Calculated properties

Ti3VC3 (Cmcm) by r²SCAN => Ti-3d N(E_F) per eV per Ti atom 0.32, V-3d N(E_F) per eV per V atom 0.63, C-2p N(E_F) per eV per C atom 0.085
Pb7SBr12 (R-3) by r2SCAN+rVV10 => nearest-neighbour Pb–Br distance 3.00 Å, nearest-neighbour Pb–S distance 3.01 Å
Sr2NiV11O22 (Pm) by r2SCAN+U => electron effective mass in a direction tilted 2 degrees from the c axis 3.1 m_0, b-axis electron effective mass 20 m_0, electron effective mass m* along a direction tilted 2° from the reciprocal axis a* 40 m_0
CsNiUSe3 (Cmcm) by r2SCAN+rVV10 => number of electrons in occupied 5p states per Cs atom 6.0, occupied Cs 5p band centre relative to E_F -9.01 eV, number of electrons in occupied 3d states per Ni atom 8.8, occupied Ni 3d band centre relative to E_F -1.68 eV, number of electrons in occupied 6d states per U atom 2.6, number of electrons in occupied 5f states per U atom 3.0
Ba3CaSn3 (Cmcm) by r²SCAN => Ca-site V_zz 6.62 ×10²¹ V/m², EFG asymmetry parameter η at the Ca site 0.04, magnitude of the Ca quadrupole coupling constant 6.53 MHz, position of the highest-frequency peak in the calcium NQR spectrum 1.40 MHz
Na2NbO2(AsO4) (C2/c) by r²SCAN => number of electrons in occupied 4d states per Nb atom 2.6, Nb 4d-band center vs. VBM (occupied states) -3.21 eV, number of electrons in occupied 4s states per As atom 0.5, As 4s-band center vs. VBM (occupied states) -8.15 eV, number of electrons in occupied 4p states per As atom 1.2, As 4p-band center vs. VBM (occupied states) -4.41 eV
LaMg3Sn2 (C2/m) by r²SCAN => stiffness matrix element C11 66.4 GPa, stiffness matrix element C12 36.2 GPa, stiffness matrix element C13 37.3 GPa, stiffness matrix element C22 95.2 GPa, stiffness matrix element C23 34.6 GPa, stiffness matrix element C33 76.1 GPa
Na2CdPb (F-43m) by r²SCAN => compression modulus 28 GPa
La5CoGa2 (Pbam) by r²SCAN => ε_2 at 3 eV excluding the intraband (Drude) term 10, ε_2 at 5 eV excluding the intraband (Drude) term 5.5
ThS (Fm-3m) by r²SCAN => Th-6d N(E_F) per eV per Th atom 0.67, Th-5f N(E_F) per eV per Th atom 0.45, S-3p N(E_F) per eV per S atom 0.036
GaPO2S2 (C2) by r²SCAN => mean Bader charge on gallium atoms 1.67 e, mean Bader charge on phosphorus atoms 2.92 e, mean Bader charge on oxygen atoms -1.48 e, mean Bader charge on sulfur atoms -0.82 e
SrSnSeS (Pmm2) by r2SCAN+rVV10 => mean Bader charge on strontium atoms 1.51 e, mean Bader charge on tin atoms 0.95 e, mean Bader charge on selenium atoms -1.29 e, mean Bader charge on sulfur atoms -1.18 e